Computed values

Formula, Symmetry, Functional, Lattice constant a [Å], c-axis length [Å], Calculated density [g/cm³], Average nearest-neighbor distance ⟨d_NN⟩ [Å], Shortest interatomic distance [Å], measured
GaN, "R-3m, #166", DFT (PBEsol), 3.147, 16.60, 5.860, 1.744, 1.505, "GaN (hexagonal, P63mc): density 6.1 g/cm³ (293 K)"